Computed values

When CH$_3$N(C)CH$_2$CH$_2$N(C)CH$_2$* dissociation into CH$_3$N(C)CH$_2$CH$_2$NC* and CH$_2$* on the Al/Co-terminated CoAl(110) surface is calculated with harmonic transition-state theory on RPBE//rev-vdW-DF2, the decadic logarithm of the forward rate coefficient in s⁻¹ at 200 °C is 5.9, the decadic logarithm of the forward rate coefficient in s⁻¹ at 300 °C is 7.2, the decadic logarithm of the forward rate coefficient in s⁻¹ at 400 °C is 8.1 and the log10(k$_{rev}$/s⁻¹) at 300 °C, per site at unit coverages is -1.0. We ran harmonic transition-state theory on RPBE//rev-vdW-DF2 on the reaction Ni(CH2CHCH2)(Cp)* → Ni(CH2CHCH2)* + (Cp)* on Al/Ni-terminated NiAl(110) precovered with 2.1 CH2CHCH2 per nm² (0.94 nm² surface supercell) (remark: a lower path may have been missed; DFT didn't follow the whole path; may be too fast, as any rise to the separated fragments isn't counted; the reactant is unbound in this method, so this means little) and found that its decadic logarithm of the forward rate coefficient in s⁻¹ at 200 °C is -1.6, its decadic logarithm of the forward rate coefficient in s⁻¹ at 300 °C is 1.1 and its decadic logarithm of the forward rate coefficient in s⁻¹ at 400 °C is 3.0. When SiH$_3$Br(ads) → SiH$_3$(ads) + Br(ads) on the Mo(111) surface is calculated with harmonic transition-state theory on optB88-vdW//rev-vdW-DF2 (remark: the same calculation in rev-vdW-DF2 missed its lab check on barriers; it probably has a faster way to split; no saddle was found on the path), the decadic logarithm of the forward rate coefficient in s⁻¹ at 200 °C is 13.0, the decadic logarithm of the forward rate coefficient in s⁻¹ at 300 °C is 13.1, the decadic logarithm of the forward rate coefficient in s⁻¹ at 400 °C is 13.1, the log10(k$_{rev}$/s⁻¹) at 300 °C, per site at unit coverages is -4.0 and the log10 of the probability of reaction per surface impingement from the gas at 300 °C is 0.0. We ran harmonic transition-state theory on optB88-vdW//rev-vdW-DF2 on MoF$_6$* → MoF$_5$* + F* on the Mo/N-terminated β-Mo$_2$N(001) surface (remark: the same calculation in rev-vdW-DF2 missed its lab check on barriers; the barrier may be too low, as DFT didn't follow the whole path) and found that its decadic logarithm of the forward rate coefficient in s⁻¹ at 200 °C is 10.3, its decadic logarithm of the forward rate coefficient in s⁻¹ at 300 °C is 10.6, its decadic logarithm of the forward rate coefficient in s⁻¹ at 400 °C is 10.9, its log10(k$_{rev}$/s⁻¹) at 300 °C, per site at unit coverages is -7.9 and its log10 of the probability of reaction per surface impingement from the gas at 300 °C is 0.0.